formula, system, functional, remark, E_vert(-3 → -4) − EV in 4H-SiC [eV], reorganisation energy released in charge state -4 after vertical charge transition from -3 [eV], E_vert(-4 → -3) − EV in 4H-SiC [eV], reorganisation energy released in charge state -3 after vertical charge transition from -4 [eV], mass-weighted distortion ΔQ (-3/-4) [amu^½ Å]
Si vacancy near the interface of SiO2 on the (1-100) face of 4H-SiC, "in 4H-SiC, d = 5.6 Å from interface 2, site CN = 4 (C)", HSE06, one site in one model; one charge is only metastable; this method missed its lab check, 3.77, 0.42, 2.96, 0.39, 0.9